Crystal  Symmetry  System  Theory  Remark  γ_surf [J m-2]
MgHfSn2  R-3m  (10-10) surface, 8.6 Å film  r2SCAN+SOC  doubtful: it includes the strain energy of another functional's geometry  0.9